Calculations on ScSbO4 [I-4] with HSE06 yield a net magnetic moment of 0.00 μB/atom. With r2SCAN+rVV10, we obtain for CsThICl3F [Pnma] a net magnetic moment of 0.00 μB/atom. With HSE06, we obtain for rhombohedral W3N5H3 [R3m, no. 160] a net magnetic moment of 0.00 μB/atom. Calculations on tetragonal Ta2FeB2 [P4/mbm, no. 127] with r²SCAN yield a net magnetic moment of 0.00 μB/atom. Calculations on cubic RbNa2As [Fm-3m, no. 225] with r²SCAN yield a net magnetic moment of 0.00 μB/atom. Calculations on rock salt yttrium monophosphide with PBE yield a net magnetic moment of 0.00 μB/atom. Calculations on α-PbO2 [Pbcn] with r²SCAN yield a net magnetic moment of 0.00 μB/atom. Calculations on NbOCl3 [P42nm] with r2SCAN+D4 yield a net magnetic moment of 0.00 μB/atom. With r2SCAN+U, we obtain for K3NiCl5 [P63/mcm] (remark: the magnetic order is undecided) a net magnetic moment of 0.22 μB/atom. Calculations on cubic K4Mn3O8 [Pn-3m, no. 224] with r2SCAN+U (remark: the magnetic order is undecided) yield a net magnetic moment of 0.20 μB/atom. Calculations on Li2CrF4 [C2/m] with r2SCAN+U yield a net magnetic moment of 0.00 μB/atom. Calculations on cubic Ni6SeO8 [Fm-3m, no. 225] with r2SCAN+U yield a net magnetic moment of 0.00 μB/atom.